We ran LDA on Mg2HfN2 (P-3m1) (compare: mixture) and found that its volume V calculated within the local density approximation (LDA) is 12.88 A^3/atom and its LDA-calculated formation enthalpy ΔH$_f$ at 0 K is -1.331 eV/atom.